[PBEsol] Zn diffusion in bulk Rh (remark: the same calculation in r2SCAN missed its lab check): activation energy for diffusion (including any defect formation energy) = 3.82 eV